First-principles data

CuNi3V4Te8 in #6 by r2SCAN+rVV10 → formation energy per atom -0.37 eV/atom